Sr5Ga2F16 [Ccce] was studied in r²SCAN, where its me* equals 0.57 m₀. Ba2GdAg5Se6 [C2/m] was studied in r2SCAN+rVV10, where its energy offset ΔE to the next same-spin valence band equals 0.23 eV.